Within DFT-r2SCAN, an Ag2HgSnTeS3(11-1) slab (Cm) (remark: perhaps lowered by a distortion) is found to have a surface energy of 0.30 J/m^2. Within DFT-r2SCAN, the (301) surface of KSr8 (I4/mmm) is found to have a surface energy of 0.30 J/m^2. a La2ZnPdO6(011) slab (P2_1/c) was studied in DFT-r2SCAN, where its surface energy equals 1.37 J/m^2. Within DFT-r2SCAN, an ordered Hf0.75Zr0.25O2(110) slab (P2) is found to have a surface energy of 1.62 J/m^2. Within r2SCAN+U, a Fe2TiO5(011) slab (Cmcm) is found to have a surface energy of 0.91 J/m^2. an ordered BeGeAs1.5P0.5(31-1) slab (C2) was studied in r2SCAN+rVV10 (remark: may be polar), where its surface energy equals 1.22 J/m^2. Within DFT-r2SCAN, a Bi2InTaO7(112) slab (Imma) (remark: perhaps lowered by a distortion) is found to have a surface energy of 0.76 J/m^2. Within DFT-r2SCAN, a MgAg5Al2(312) slab (I4/mmm) is found to have a surface energy of 1.05 J/m^2. a Rb2Te2(10-12) slab (P-62m) was studied in r2SCAN+D3, where its surface energy equals 0.32 J/m^2. a CsBi3Se5(101) slab (Pnma) was studied in r2SCAN+rVV10, where its surface energy equals 0.37 J/m^2. a Cs2Rb2O(011) slab (Pbam) was studied in r2SCAN+rVV10 (remark: perhaps lowered by a distortion), where its surface energy equals 0.09 J/m^2. The (110) surface of Na2CuAs (Cmcm) was studied in DFT-r2SCAN, where its surface energy equals 0.49 J/m^2. Within r2SCAN+rVV10, a Sb2AsS2(20-1) slab (C2/m) is found to have a surface energy of 0.27 J/m^2. Within r2SCAN+rVV10, an Ag2PbCdTe3S(10-1) slab (Cm) is found to have a surface energy of 0.40 J/m^2. a Hf2Si(112) slab (I4/mcm) was studied in r2SCAN+rVV10, where its surface energy equals 2.64 J/m^2. a hexagonal WSi2(10-11) slab was studied in DFT-r2SCAN (remark: may be polar), where its surface energy equals 2.02 J/m^2. a Sc3Al(30-31) slab (P6_3/mmc) was studied in DFT-r2SCAN, where its surface energy equals 1.36 J/m^2. As measured, Fe (Im-3m) has a mean surface energy of 2 J/m² (rounded value). Within r2SCAN+rVV10, a (321) slab of ferrite (Fe) is found to have a surface energy of 2.93 J/m^2. Within r2SCAN+rVV10, a TiSe3(001) slab (P2_1/m) is found to have a surface energy of 0.18 J/m^2. Within DFT-r2SCAN, a Sr6Fe(CN2)2N3(110) slab (P2_12_12) (remark: may be polar) is found to have a surface energy of 0.77 J/m^2. The (311) surface of half-Heusler MgPdSb (F-43m) was studied in DFT-PBEsol, where its surface energy equals 1.11 J/m^2. Within DFT-r2SCAN, a MnFeGa(001) slab (P4/nmm) is found to have a surface energy of 1.52 J/m^2. The (01-18) surface of CdAlBiTe (R3m) was studied in DFT-r2SCAN, where its surface energy equals 0.37 J/m^2. an ordered FeGa0.25Al0.75(110) slab (I4/mmm) was studied in DFT-r2SCAN, where its surface energy equals 1.62 J/m^2. a PdTeBr2(11-1) slab (P-1) was studied in r2SCAN+rVV10, where its surface energy equals 0.26 J/m^2. The (110) surface of Ba2La2O5 (Cmce) was studied in DFT-r2SCAN (remark: perhaps lowered by a distortion), where its surface energy equals 0.82 J/m^2. Within DFT-r2SCAN, a Rb2HgAsBr6(111) slab (Fm-3m) is found to have a surface energy of 0.00 J/m^2. Within DFT-r2SCAN, the (110) surface of Ga2TeSe2 (I41md) (remark: may be polar) is found to have a surface energy of 0.58 J/m^2. an AuPb3(110) slab (I-42m) was studied in r2SCAN+rVV10, where its surface energy equals 0.57 J/m^2. a MgScAlO4(10-14) slab (R3m) was studied in DFT-r2SCAN (remark: may be polar), where its surface energy equals 1.66 J/m^2. The (011) surface of Sc2Ni2Zn (Immm) (no spin) was studied in DFT-r2SCAN, where its surface energy equals 1.65 J/m^2. Within r2SCAN+rVV10, a SnClF(010) slab (Pnma) is found to have a surface energy of 0.26 J/m^2.